Computed values

Crystal	Symmetry	System	Theory	Work function [eV]
RuGe	Pm-3m	(110) surface, 12.9 Å film	r²SCAN	4.81